r²SCAN+rVV10 run on Im-3m Li(100) on an I4/mcm Mo5Si3(100) substrate finished: interfacial work of separation = 2.22 J/m2, shortest interfacial contact distance = 2.47 Å, work function of the film minus that of the substrate = -1.13 eV